Compound, Symmetry, Functional, Result
PdPtGeSi, Pmc21, HSE, computed band-gap energy 0.00 eV
Cd5HgTe6, P3m1, r²SCAN, formation energy from the elements -0.50 eV per atom